DFT results

clean (110) facet of Cu, reaction Ru(tmm)(CO)3 → Ru(CO)3* + tmm* (Ru(tmm)(CO)3 = tricarbonyl(trimethylenemethane)ruthenium) at a full inhibitor layer of (dimethylamino)trimethylsilane (bound by SiMe3(NMe2) → SiC5H14N* + ½ H2; 1.9 per nm²), less one molecule per cell,, 1.08 nm² slab cell, gas phase at 10 Pa | transition-state theory on optB88-vdW//r2SCAN+rVV10 (remark: not checked against measurements; from a constrained structure, not a true saddle; the product can fall back, so it assumes a further step that takes 1 s; with estimated vibrations) | common logarithm of the net per-site reaction rate in s⁻¹ at 150 °C, competition from other reactions ignored: 3.1 | common logarithm of the net per-site reaction rate in s⁻¹ at 250 °C, competition from other reactions ignored: 3.0 | common logarithm of the net per-site reaction rate in s⁻¹ at 350 °C, competition from other reactions ignored: 1.0
aminated (001) surface of monoclinic HfO₂ with bridging NH₂ and OH densities of 3.8 and 3.8 nm⁻², respectively, reaction [C6H5N]H* + HfCl4 → [C6H5N]HfCl3* + HCl at a full inhibitor layer of aniline (bound by aniline + NH2* → C6H6N* + NH3; 3.8 per nm²), less one molecule per cell,, 1.06 nm² slab cell, gas phase at 10 Pa | transition-state theory on optB88-vdW//r2SCAN+rVV10 (remark: not checked against measurements; from a constrained structure, not a true saddle; the slab has a lower form; the true top may be higher; with estimated vibrations) | common logarithm of the net per-site reaction rate in s⁻¹ at 150 °C, competition from other reactions ignored: -2.1 | common logarithm of the net per-site reaction rate in s⁻¹ at 250 °C, competition from other reactions ignored: 0.8 | common logarithm of the net per-site reaction rate in s⁻¹ at 350 °C, competition from other reactions ignored: 2.6
a-SiO₂ (4.1 OH/nm²), reaction O-H* + Ru(tmm)(CO)3 → O-Ru(CO)3(tmm·H)* (Ru(tmm)(CO)3 = tricarbonyl(trimethylenemethane)ruthenium) at a full inhibitor layer of (dimethylamino)dimethyl(octyl)silane (bound by SiMe2(nOct)(NMe2) + H* → SiC10H23* + C2H7N; 2.8 per nm²), less one molecule per cell,, 1.45 nm² slab cell, gas phase at 10 Pa | transition-state theory on HSE06-D3(BJ)//r2SCAN+rVV10 (remark: not checked against measurements; one patch of a glass that a learned potential made; the product can fall back, so it assumes a further step that takes 1 s; the reference layer relaxed to a lower form; the slab has a lower form; with estimated vibrations) | common logarithm of the net per-site reaction rate in s⁻¹ at 150 °C, competition from other reactions ignored: -14.1 | common logarithm of the net per-site reaction rate in s⁻¹ at 250 °C, competition from other reactions ignored: -12.2 | common logarithm of the net per-site reaction rate in s⁻¹ at 350 °C, competition from other reactions ignored: -12.3
clean (110) facet of W, reaction Ta(NtBu)(NMe2)3 → C10H26N4Ta* + H* (by C-H scission; Ta(NtBu)(NMe2)3 = (tert-butylimido)tris(dimethylamido)tantalum) at a full inhibitor layer of butanethiol (bound by BuSH → C4H9S* + ½ H2; 6.1 per nm²), less one molecule per cell,, 1.48 nm² slab cell, gas phase at 10 Pa | transition-state theory on rev-vdW-DF2//r2SCAN+rVV10 (remark: not checked against measurements; from a constrained structure, not a true saddle; the final products' energy is unknown; the reference layer relaxed to a lower form; with estimated vibrations) | common logarithm of the net per-site reaction rate in s⁻¹ at 150 °C, competition from other reactions ignored: -37.2 | common logarithm of the net per-site reaction rate in s⁻¹ at 250 °C, competition from other reactions ignored: -31.4 | common logarithm of the net per-site reaction rate in s⁻¹ at 350 °C, competition from other reactions ignored: -27.5
bare (100) face of TiN, reaction Cu(dmap)2 → Cu(dmap)* + dmap* (Cu(dmap)2 = bis(1-dimethylamino-2-propoxo)copper), 1.78 nm² slab cell, gas phase at 10 Pa | transition-state theory on rev-vdW-DF2//r2SCAN+rVV10 (remark: this method missed its lab check on sticking probabilities; a higher saddle may lie on the way; a lower path may exist; a structure isn't fully relaxed; the adsorbed molecule has a nearly broken bond; the product can fall back, so it assumes a further step that takes 1 s) | common logarithm of the net per-site reaction rate in s⁻¹ at 150 °C, competition from other reactions ignored: -2.1 | common logarithm of the net per-site reaction rate in s⁻¹ at 250 °C, competition from other reactions ignored: -1.6 | common logarithm of the net per-site reaction rate in s⁻¹ at 350 °C, competition from other reactions ignored: -1.3 | common logarithm of the net per-site reaction rate in s⁻¹ at 450 °C, competition from other reactions ignored: -1.1
clean (0001) facet of Ru, reaction TiI4 → TiI3* + I* at a full inhibitor layer of aniline (bound by aniline → C6H6N* + ½ H2; 1.9 per nm²), less one molecule per cell,, 1.57 nm² slab cell, gas phase at 10 Pa | transition-state theory on optB88-vdW//r2SCAN+rVV10 (remark: not checked against measurements; an unconfirmed saddle; other bonds change too; with estimated vibrations) | common logarithm of the net per-site reaction rate in s⁻¹ at 250 °C, competition from other reactions ignored: 4.0 | common logarithm of the net per-site reaction rate in s⁻¹ at 400 °C, competition from other reactions ignored: 3.9 | common logarithm of the net per-site reaction rate in s⁻¹ at 550 °C, competition from other reactions ignored: 3.9